Computed values

amorphous phase of Al$_2$SiO$_5$, reaction Si-O + NH3 → Si-NH2 + H-O of one molecule with one Si-O bond, at a single typical bond 1.61 Å long, where the attacked silicon has 4 Si–O bonds and the leaving oxygen has 1 O–Si and 1 O–Al bonds 150° apart; r2SCAN+rVV10 (remark: not checked against measurements; a learned potential made the glass; other bonds change too; the search is unsure in glasses with a metal); insertion energy of the intact molecule from the gas phase to a site beside the bond in the empty glass 1.39 eV